First-principles data

We ran rev-vdW-DF2 on the elementary step SiH2I2* + * → SiHI2* + H* on Mo3Si(110) with Si termination (remark: not checked against measurements) and found that its surface reaction energy ΔE, each adsorbate in its own cell is -0.21 eV.